Calculated properties

With r2SCAN, we obtain for an extra O atom in amorphous Ru50Ti50 (in one cell, at the highest saddle of the easiest endless path, with nearby atoms Ti 1.91, Ti 1.96, Ti 2.04, Ru 2.13 Å away) (remark: a learned potential made the glass; no mode is imaginary here, as the unstable one also moves the host) a wavenumber of the lowest of three localised oxygen modes in a rigid host of 245 cm^-1, a second-highest of the three vibrational frequencies of O in the frozen host of 395 cm^-1 and a highest of the three normal-mode frequencies of oxygen in a rigid host of 550 cm^-1.
Calculations on one oxygen atom introduced into the amorphous WN structure (individual cell, minimum-energy site, local environment: W at 2.05, 2.05, 2.15, 2.21 Å) with r2SCAN (remark: a learned potential made the glass) yield a wavenumber of the lowest of three localised oxygen modes in a rigid host of 323 cm^-1, a second-highest of the three vibrational frequencies of O in the frozen host of 498 cm^-1 and a highest of the three normal-mode frequencies of oxygen in a rigid host of 606 cm^-1.
With r2SCAN, we obtain for one oxygen atom introduced into the amorphous ZrB2 structure (individual cell, minimum-energy site, local environment: Zr at 2.07, 2.08, 2.08, 2.10 Å) (remark: a learned potential made the glass) a wavenumber of the lowest of three localised oxygen modes in a rigid host of 431 cm^-1, a second-highest of the three vibrational frequencies of O in the frozen host of 510 cm^-1 and a highest of the three normal-mode frequencies of oxygen in a rigid host of 600 cm^-1.